First-principles data

1. non-polar orthorhombic (Pbcn) HfO2 with V on 12.5% of the cation sites and N on 6.25% of the anion sites, stress-free, one quasi-random Hf28V4O60N4 cell: r2SCAN meta-GGA (remark: not checked against measurements) shortest edge of the pseudocubic cell 4.861 Å, middle edge of the pseudocubic cell 5.174 Å, longest edge of the pseudocubic cell 5.710 Å
2. ZrO$_{2}$:Ca (Pca2₁, 3.12% cation-site substitution, 1.56% of O sites vacant for charge balance), coherent with the (001) plane of the polar phase at +1% biaxial strain, in its own most stable orientation, one SQS supercell (Zr$_{31}$CaO$_{63}$): DFT-LDA (remark: not checked against measurements) shortest edge of the pseudocubic cell 4.992 Å, middle edge of the pseudocubic cell 5.070 Å, longest edge of the pseudocubic cell 5.266 Å
3. tetragonal (P42/nmc) HfO$_{2}$ doped with 6.25 at.% Si (cation basis), zero external stress, random alloy modelled by one Hf$_{30}$Si$_{2}$O$_{64}$ SQS: DFT (PBEsol) (remark: not checked against measurements; the tetragonal cell is distorted, and is tetragonal only on average) shortest edge of the pseudocubic cell 5.025 Å, middle edge of the pseudocubic cell 5.043 Å, longest edge of the pseudocubic cell 5.180 Å
4. titanium-doped ZrO$_{2}$, antipolar orthorhombic phase (Pbca), dopant concentration 6.25% of cation sites, coherent with the (001) plane of the polar phase at -1% biaxial strain, in its own most stable orientation, one SQS supercell (Zr$_{30}$Ti$_{2}$O$_{64}$): DFT-LDA (remark: not checked against measurements) shortest edge of the pseudocubic cell 4.945 Å, middle edge of the pseudocubic cell 5.038 Å, longest edge of the pseudocubic cell 5.149 Å